First-principles data

formula  case  method  remark  quadrupole coupling C_Q of ¹⁷O [MHz]  field-gradient asymmetry η
amorphous InGaZnO<sub>4</sub>  O atom (neighbours Ga at 1.84 Å (which has 4 O), Ga at 1.86 Å (5 O), In at 2.16 Å (5 O); 2.59 Å from the defect) at interstitial H (charge -1; as H on metal; nearest metals Zn at 1.7 Å, In at 1.9 Å, Zn at 2.7 Å, In at 2.9 Å and Ga at 3.3 Å)  r2SCAN meta-GGA  such values missed their lab check; a learned potential made the glass; usually not the lowest form at this charge; includes a lasting rearrangement of the glass  4.53  0.30